Relaxed structures from a DFT study of H2 adsorbed on Al/Cu-terminated η2-CuAl(001) (axes b < c < a)

They can include metastable forms and reference structures, such as a clean host or a free molecule. Learned potentials proposed many of the starting structures, and made any amorphous part.

A slab (Al60Cu55H2), relaxed in rev-vdW-DF2 with the first 80 atoms held:
117
Lattice="11.861 0 0 -5.7262 10.3872 0 0 0 27.5" pbc="T T F"
Al 3.222 1.439 6
Cu 5.719 1.651 6.026
Al -0.295 3.516 6
Cu 2.202 3.728 6.026
Al 8.048 5.594 6
Cu -1.315 5.806 6.026
Al 4.531 7.671 6
Cu 7.028 7.883 6.026
Al 1.013 9.749 6
Cu 3.511 9.961 6.026
Al 8.217 1.863 6.053
Al 4.699 3.94 6.053
Al 1.182 6.018 6.053
Al -2.335 8.095 6.053
Al 6.008 10.173 6.053
Cu 1.074 1.818 7.314
Cu 9.417 3.895 7.314
Cu 5.9 5.973 7.314
Cu 2.382 8.05 7.314
Cu -1.135 10.128 7.314
Cu 10.333 1.429 7.399
Cu 6.815 3.507 7.399
Cu 3.298 5.584 7.399
Cu -0.219 7.662 7.399
Cu -3.737 9.739 7.399
Al 5.745 1.694 8.638
Al 2.228 3.772 8.638
Al -1.29 5.849 8.638
Al 7.054 7.926 8.638
Al 3.536 10.004 8.638
Al 2.954 0.985 8.86
Al -0.563 3.063 8.86
Al 7.78 5.14 8.86
Al 4.263 7.217 8.86
Al 0.745 9.295 8.86
Al 0.163 0.276 9.083
Al 8.507 2.353 9.083
Al 4.989 4.431 9.083
Al 1.472 6.508 9.083
Al -2.046 8.586 9.083
Cu 7.436 0.541 10.321
Cu 3.919 2.618 10.321
Cu 0.401 4.696 10.321
Cu -3.116 6.773 10.321
Cu 5.227 8.851 10.321
Cu 4.834 0.152 10.406
Cu 1.317 2.229 10.406
Cu -2.201 4.307 10.406
Cu 6.143 6.384 10.406
Cu 2.625 8.462 10.406
Al 9.552 0.107 11.668
Cu 0.189 0.319 11.694
Al 2.686 0.531 11.72
Al 6.035 2.185 11.668
Cu 8.532 2.397 11.694
Al -0.832 2.608 11.72
Al 2.517 4.262 11.668
Cu 5.015 4.474 11.694
Al 7.512 4.686 11.72
Al -1 6.34 11.668
Cu 1.497 6.551 11.694
Al 3.995 6.763 11.72
Al -4.518 8.417 11.668
Cu -2.02 8.629 11.694
Al 0.477 8.841 11.72
Cu 7.404 0.486 12.982
Cu 3.886 2.564 12.982
Cu 0.369 4.641 12.982
Cu -3.148 6.718 12.982
Cu 5.195 8.796 12.982
Cu 4.802 0.097 13.067
Cu 1.284 2.175 13.067
Cu -2.233 4.252 13.067
Cu 6.111 6.33 13.067
Cu 2.593 8.407 13.067
Al 0.214 0.362 14.305
Al 8.557 2.44 14.305
Al 5.04 4.517 14.305
Al 1.523 6.595 14.305
Al -1.995 8.672 14.305
Al 5.784 1.761 14.535
Al 2.267 3.838 14.535
Al -1.25 5.916 14.533
Al 7.093 7.993 14.535
Al 3.576 10.07 14.535
Al 2.986 1.04 14.76
Al -0.531 3.118 14.761
Al 7.813 5.195 14.761
Al 4.295 7.272 14.76
Al 0.777 9.349 14.76
Cu 10.254 1.296 16.074
Cu 6.737 3.373 16.074
Cu 3.22 5.45 16.074
Cu -0.298 7.528 16.075
Cu -3.816 9.606 16.075
Cu 7.699 0.986 16.183
Cu 4.182 3.064 16.184
Cu 0.665 5.142 16.185
Cu -2.853 7.219 16.185
Cu 5.49 9.296 16.184
Al 0.593 1.004 17.122
Al 8.936 3.08 17.123
Al 5.419 5.159 17.122
Al 1.903 7.237 17.119
Al -1.616 9.315 17.12
Cu 3.051 1.151 17.268
Al 5.522 1.317 17.314
Cu -0.466 3.228 17.268
Al 2.004 3.394 17.315
Cu 7.878 5.305 17.268
Al -1.514 5.47 17.31
Cu 4.361 7.382 17.268
Al 6.831 7.549 17.315
Cu 0.843 9.46 17.267
Al 3.313 9.627 17.314
H -0.272 7.505 20.253
H -0.524 7.06 20.805

A slab (Al60Cu55H2), relaxed in rev-vdW-DF2 with the first 80 atoms held:
117
Lattice="11.861 0 0 -5.7262 10.3872 0 0 0 27.5" pbc="T T F"
Al 3.222 1.439 6
Cu 5.719 1.651 6.026
Al -0.295 3.516 6
Cu 2.202 3.728 6.026
Al 8.048 5.594 6
Cu -1.315 5.806 6.026
Al 4.531 7.671 6
Cu 7.028 7.883 6.026
Al 1.013 9.749 6
Cu 3.511 9.961 6.026
Al 8.217 1.863 6.053
Al 4.699 3.94 6.053
Al 1.182 6.018 6.053
Al -2.335 8.095 6.053
Al 6.008 10.173 6.053
Cu 1.074 1.818 7.314
Cu 9.417 3.895 7.314
Cu 5.9 5.973 7.314
Cu 2.382 8.05 7.314
Cu -1.135 10.128 7.314
Cu 10.333 1.429 7.399
Cu 6.815 3.507 7.399
Cu 3.298 5.584 7.399
Cu -0.219 7.662 7.399
Cu -3.737 9.739 7.399
Al 5.745 1.694 8.638
Al 2.228 3.772 8.638
Al -1.29 5.849 8.638
Al 7.054 7.926 8.638
Al 3.536 10.004 8.638
Al 2.954 0.985 8.86
Al -0.563 3.063 8.86
Al 7.78 5.14 8.86
Al 4.263 7.217 8.86
Al 0.745 9.295 8.86
Al 0.163 0.276 9.083
Al 8.507 2.353 9.083
Al 4.989 4.431 9.083
Al 1.472 6.508 9.083
Al -2.046 8.586 9.083
Cu 7.436 0.541 10.321
Cu 3.919 2.618 10.321
Cu 0.401 4.696 10.321
Cu -3.116 6.773 10.321
Cu 5.227 8.851 10.321
Cu 4.834 0.152 10.406
Cu 1.317 2.229 10.406
Cu -2.201 4.307 10.406
Cu 6.143 6.384 10.406
Cu 2.625 8.462 10.406
Al 9.552 0.107 11.668
Cu 0.189 0.319 11.694
Al 2.686 0.531 11.72
Al 6.035 2.185 11.668
Cu 8.532 2.397 11.694
Al -0.832 2.608 11.72
Al 2.517 4.262 11.668
Cu 5.015 4.474 11.694
Al 7.512 4.686 11.72
Al -1 6.34 11.668
Cu 1.497 6.551 11.694
Al 3.995 6.763 11.72
Al -4.518 8.417 11.668
Cu -2.02 8.629 11.694
Al 0.477 8.841 11.72
Cu 7.404 0.486 12.982
Cu 3.886 2.564 12.982
Cu 0.369 4.641 12.982
Cu -3.148 6.718 12.982
Cu 5.195 8.796 12.982
Cu 4.802 0.097 13.067
Cu 1.284 2.175 13.067
Cu -2.233 4.252 13.067
Cu 6.111 6.33 13.067
Cu 2.593 8.407 13.067
Al 0.214 0.362 14.305
Al 8.557 2.44 14.305
Al 5.04 4.517 14.305
Al 1.523 6.595 14.305
Al -1.995 8.672 14.305
Al 5.784 1.761 14.534
Al 2.267 3.838 14.534
Al -1.25 5.916 14.534
Al 7.092 7.992 14.536
Al 3.576 10.071 14.534
Al 2.987 1.041 14.761
Al -0.531 3.117 14.76
Al 7.813 5.194 14.76
Al 4.294 7.272 14.76
Al 0.777 9.35 14.76
Cu 10.254 1.296 16.075
Cu 6.736 3.373 16.076
Cu 3.219 5.45 16.076
Cu -0.298 7.528 16.075
Cu -3.815 9.606 16.074
Cu 7.699 0.986 16.184
Cu 4.181 3.063 16.182
Cu 0.664 5.141 16.184
Cu -2.853 7.219 16.184
Cu 5.49 9.296 16.184
Al 0.593 1.003 17.122
Al 8.935 3.081 17.123
Al 5.42 5.161 17.118
Al 1.901 7.235 17.124
Al -1.616 9.313 17.122
Cu 3.051 1.15 17.27
Al 5.522 1.315 17.312
Cu -0.467 3.227 17.268
Al 2.003 3.393 17.312
Cu 7.878 5.305 17.268
Al -1.513 5.471 17.313
Cu 4.36 7.383 17.267
Al 6.831 7.55 17.316
Cu 0.843 9.459 17.268
Al 3.313 9.626 17.313
H 4.568 3.778 20.164
H 4.883 4.355 20.531

A slab (Al60Cu55H2), relaxed in rev-vdW-DF2 with the first 80 atoms held:
117
Lattice="11.861 0 0 -5.7262 10.3872 0 0 0 27.5" pbc="T T F"
Al 3.222 1.439 6
Cu 5.719 1.651 6.026
Al -0.295 3.516 6
Cu 2.202 3.728 6.026
Al 8.048 5.594 6
Cu -1.315 5.806 6.026
Al 4.531 7.671 6
Cu 7.028 7.883 6.026
Al 1.013 9.749 6
Cu 3.511 9.961 6.026
Al 8.217 1.863 6.053
Al 4.699 3.94 6.053
Al 1.182 6.018 6.053
Al -2.335 8.095 6.053
Al 6.008 10.173 6.053
Cu 1.074 1.818 7.314
Cu 9.417 3.895 7.314
Cu 5.9 5.973 7.314
Cu 2.382 8.05 7.314
Cu -1.135 10.128 7.314
Cu 10.333 1.429 7.399
Cu 6.815 3.507 7.399
Cu 3.298 5.584 7.399
Cu -0.219 7.662 7.399
Cu -3.737 9.739 7.399
Al 5.745 1.694 8.638
Al 2.228 3.772 8.638
Al -1.29 5.849 8.638
Al 7.054 7.926 8.638
Al 3.536 10.004 8.638
Al 2.954 0.985 8.86
Al -0.563 3.063 8.86
Al 7.78 5.14 8.86
Al 4.263 7.217 8.86
Al 0.745 9.295 8.86
Al 0.163 0.276 9.083
Al 8.507 2.353 9.083
Al 4.989 4.431 9.083
Al 1.472 6.508 9.083
Al -2.046 8.586 9.083
Cu 7.436 0.541 10.321
Cu 3.919 2.618 10.321
Cu 0.401 4.696 10.321
Cu -3.116 6.773 10.321
Cu 5.227 8.851 10.321
Cu 4.834 0.152 10.406
Cu 1.317 2.229 10.406
Cu -2.201 4.307 10.406
Cu 6.143 6.384 10.406
Cu 2.625 8.462 10.406
Al 9.552 0.107 11.668
Cu 0.189 0.319 11.694
Al 2.686 0.531 11.72
Al 6.035 2.185 11.668
Cu 8.532 2.397 11.694
Al -0.832 2.608 11.72
Al 2.517 4.262 11.668
Cu 5.015 4.474 11.694
Al 7.512 4.686 11.72
Al -1 6.34 11.668
Cu 1.497 6.551 11.694
Al 3.995 6.763 11.72
Al -4.518 8.417 11.668
Cu -2.02 8.629 11.694
Al 0.477 8.841 11.72
Cu 7.404 0.486 12.982
Cu 3.886 2.564 12.982
Cu 0.369 4.641 12.982
Cu -3.148 6.718 12.982
Cu 5.195 8.796 12.982
Cu 4.802 0.097 13.067
Cu 1.284 2.175 13.067
Cu -2.233 4.252 13.067
Cu 6.111 6.33 13.067
Cu 2.593 8.407 13.067
Al 0.214 0.362 14.305
Al 8.557 2.44 14.305
Al 5.04 4.517 14.305
Al 1.523 6.595 14.305
Al -1.995 8.672 14.305
Al 5.784 1.76 14.535
Al 2.267 3.839 14.533
Al -1.251 5.915 14.535
Al 7.093 7.993 14.535
Al 3.575 10.07 14.535
Al 2.986 1.04 14.761
Al -0.53 3.117 14.761
Al 7.812 5.195 14.761
Al 4.295 7.272 14.76
Al 0.778 9.35 14.76
Cu 10.254 1.296 16.075
Cu 6.737 3.373 16.074
Cu 3.219 5.45 16.074
Cu -0.298 7.528 16.074
Cu -3.816 9.605 16.075
Cu 7.699 0.986 16.185
Cu 4.182 3.064 16.185
Cu 0.665 5.141 16.185
Cu -2.853 7.218 16.185
Cu 5.49 9.295 16.184
Al 0.592 1.002 17.123
Al 8.936 3.081 17.122
Al 5.42 5.159 17.119
Al 1.902 7.236 17.12
Al -1.616 9.313 17.122
Cu 3.051 1.149 17.269
Al 5.521 1.317 17.315
Cu -0.466 3.227 17.269
Al 2.003 3.392 17.31
Cu 7.878 5.305 17.268
Al -1.513 5.471 17.315
Cu 4.36 7.382 17.268
Al 6.83 7.549 17.315
Cu 0.842 9.46 17.268
Al 3.313 9.626 17.314
H 3.32 5.384 20.224
H 3.126 4.942 20.801

A slab (Al60Cu55H2), relaxed in rev-vdW-DF2 with the first 80 atoms held:
117
Lattice="11.861 0 0 -5.7262 10.3872 0 0 0 27.5" pbc="T T F"
Al 3.222 1.439 6
Cu 5.719 1.651 6.026
Al -0.295 3.516 6
Cu 2.202 3.728 6.026
Al 8.048 5.594 6
Cu -1.315 5.806 6.026
Al 4.531 7.671 6
Cu 7.028 7.883 6.026
Al 1.013 9.749 6
Cu 3.511 9.961 6.026
Al 8.217 1.863 6.053
Al 4.699 3.94 6.053
Al 1.182 6.018 6.053
Al -2.335 8.095 6.053
Al 6.008 10.173 6.053
Cu 1.074 1.818 7.314
Cu 9.417 3.895 7.314
Cu 5.9 5.973 7.314
Cu 2.382 8.05 7.314
Cu -1.135 10.128 7.314
Cu 10.333 1.429 7.399
Cu 6.815 3.507 7.399
Cu 3.298 5.584 7.399
Cu -0.219 7.662 7.399
Cu -3.737 9.739 7.399
Al 5.745 1.694 8.638
Al 2.228 3.772 8.638
Al -1.29 5.849 8.638
Al 7.054 7.926 8.638
Al 3.536 10.004 8.638
Al 2.954 0.985 8.86
Al -0.563 3.063 8.86
Al 7.78 5.14 8.86
Al 4.263 7.217 8.86
Al 0.745 9.295 8.86
Al 0.163 0.276 9.083
Al 8.507 2.353 9.083
Al 4.989 4.431 9.083
Al 1.472 6.508 9.083
Al -2.046 8.586 9.083
Cu 7.436 0.541 10.321
Cu 3.919 2.618 10.321
Cu 0.401 4.696 10.321
Cu -3.116 6.773 10.321
Cu 5.227 8.851 10.321
Cu 4.834 0.152 10.406
Cu 1.317 2.229 10.406
Cu -2.201 4.307 10.406
Cu 6.143 6.384 10.406
Cu 2.625 8.462 10.406
Al 9.552 0.107 11.668
Cu 0.189 0.319 11.694
Al 2.686 0.531 11.72
Al 6.035 2.185 11.668
Cu 8.532 2.397 11.694
Al -0.832 2.608 11.72
Al 2.517 4.262 11.668
Cu 5.015 4.474 11.694
Al 7.512 4.686 11.72
Al -1 6.34 11.668
Cu 1.497 6.551 11.694
Al 3.995 6.763 11.72
Al -4.518 8.417 11.668
Cu -2.02 8.629 11.694
Al 0.477 8.841 11.72
Cu 7.404 0.486 12.982
Cu 3.886 2.564 12.982
Cu 0.369 4.641 12.982
Cu -3.148 6.718 12.982
Cu 5.195 8.796 12.982
Cu 4.802 0.097 13.067
Cu 1.284 2.175 13.067
Cu -2.233 4.252 13.067
Cu 6.111 6.33 13.067
Cu 2.593 8.407 13.067
Al 0.214 0.362 14.305
Al 8.557 2.44 14.305
Al 5.04 4.517 14.305
Al 1.523 6.595 14.305
Al -1.995 8.672 14.305
Al 5.784 1.761 14.534
Al 2.266 3.837 14.536
Al -1.25 5.916 14.534
Al 7.093 7.993 14.534
Al 3.576 10.07 14.534
Al 2.987 1.039 14.76
Al -0.532 3.117 14.76
Al 7.812 5.195 14.76
Al 4.295 7.273 14.761
Al 0.778 9.349 14.76
Cu 10.254 1.295 16.076
Cu 6.737 3.373 16.075
Cu 3.22 5.451 16.074
Cu -0.298 7.528 16.075
Cu -3.816 9.605 16.076
Cu 7.699 0.986 16.184
Cu 4.182 3.064 16.184
Cu 0.665 5.141 16.184
Cu -2.853 7.218 16.184
Cu 5.49 9.296 16.182
Al 0.594 1.006 17.118
Al 8.936 3.08 17.123
Al 5.419 5.158 17.122
Al 1.902 7.236 17.122
Al -1.617 9.313 17.123
Cu 3.052 1.15 17.267
Al 5.522 1.316 17.313
Cu -0.466 3.228 17.267
Al 2.005 3.395 17.316
Cu 7.878 5.304 17.268
Al -1.513 5.471 17.313
Cu 4.361 7.383 17.27
Al 6.831 7.548 17.312
Cu 0.842 9.459 17.268
Al 3.313 9.626 17.313
H 5.902 10.006 20.181
H 0.141 0.164 20.541

A slab (Al60Cu55H2), relaxed in rev-vdW-DF2 with the first 80 atoms held:
117
Lattice="11.861 0 0 -5.7262 10.3872 0 0 0 27.5" pbc="T T F"
Al 3.222 1.439 6
Cu 5.719 1.651 6.026
Al -0.295 3.516 6
Cu 2.202 3.728 6.026
Al 8.048 5.594 6
Cu -1.315 5.806 6.026
Al 4.531 7.671 6
Cu 7.028 7.883 6.026
Al 1.013 9.749 6
Cu 3.511 9.961 6.026
Al 8.217 1.863 6.053
Al 4.699 3.94 6.053
Al 1.182 6.018 6.053
Al -2.335 8.095 6.053
Al 6.008 10.173 6.053
Cu 1.074 1.818 7.314
Cu 9.417 3.895 7.314
Cu 5.9 5.973 7.314
Cu 2.382 8.05 7.314
Cu -1.135 10.128 7.314
Cu 10.333 1.429 7.399
Cu 6.815 3.507 7.399
Cu 3.298 5.584 7.399
Cu -0.219 7.662 7.399
Cu -3.737 9.739 7.399
Al 5.745 1.694 8.638
Al 2.228 3.772 8.638
Al -1.29 5.849 8.638
Al 7.054 7.926 8.638
Al 3.536 10.004 8.638
Al 2.954 0.985 8.86
Al -0.563 3.063 8.86
Al 7.78 5.14 8.86
Al 4.263 7.217 8.86
Al 0.745 9.295 8.86
Al 0.163 0.276 9.083
Al 8.507 2.353 9.083
Al 4.989 4.431 9.083
Al 1.472 6.508 9.083
Al -2.046 8.586 9.083
Cu 7.436 0.541 10.321
Cu 3.919 2.618 10.321
Cu 0.401 4.696 10.321
Cu -3.116 6.773 10.321
Cu 5.227 8.851 10.321
Cu 4.834 0.152 10.406
Cu 1.317 2.229 10.406
Cu -2.201 4.307 10.406
Cu 6.143 6.384 10.406
Cu 2.625 8.462 10.406
Al 9.552 0.107 11.668
Cu 0.189 0.319 11.694
Al 2.686 0.531 11.72
Al 6.035 2.185 11.668
Cu 8.532 2.397 11.694
Al -0.832 2.608 11.72
Al 2.517 4.262 11.668
Cu 5.015 4.474 11.694
Al 7.512 4.686 11.72
Al -1 6.34 11.668
Cu 1.497 6.551 11.694
Al 3.995 6.763 11.72
Al -4.518 8.417 11.668
Cu -2.02 8.629 11.694
Al 0.477 8.841 11.72
Cu 7.404 0.486 12.982
Cu 3.886 2.564 12.982
Cu 0.369 4.641 12.982
Cu -3.148 6.718 12.982
Cu 5.195 8.796 12.982
Cu 4.802 0.097 13.067
Cu 1.284 2.175 13.067
Cu -2.233 4.252 13.067
Cu 6.111 6.33 13.067
Cu 2.593 8.407 13.067
Al 0.214 0.362 14.305
Al 8.557 2.44 14.305
Al 5.04 4.517 14.305
Al 1.523 6.595 14.305
Al -1.995 8.672 14.305
Al 5.784 1.761 14.534
Al 2.267 3.838 14.534
Al -1.251 5.916 14.534
Al 7.093 7.993 14.534
Al 3.575 10.069 14.536
Al 2.986 1.04 14.76
Al -0.531 3.118 14.761
Al 7.813 5.194 14.76
Al 4.296 7.271 14.76
Al 0.777 9.35 14.76
Cu 10.254 1.296 16.074
Cu 6.736 3.373 16.075
Cu 3.219 5.45 16.076
Cu -0.298 7.527 16.076
Cu -3.815 9.605 16.075
Cu 7.699 0.986 16.184
Cu 4.181 3.063 16.184
Cu 0.664 5.141 16.183
Cu -2.854 7.218 16.184
Cu 5.49 9.296 16.184
Al 0.593 1.004 17.122
Al 8.936 3.081 17.122
Al 5.418 5.158 17.123
Al 1.903 7.239 17.118
Al -1.616 9.312 17.123
Cu 3.051 1.149 17.268
Al 5.522 1.316 17.313
Cu -0.466 3.228 17.27
Al 2.004 3.393 17.313
Cu 7.877 5.304 17.268
Al -1.514 5.471 17.312
Cu 4.361 7.383 17.267
Al 6.83 7.548 17.313
Cu 0.843 9.46 17.267
Al 3.314 9.627 17.317
H 1.104 5.889 20.202
H 1.447 6.472 20.533
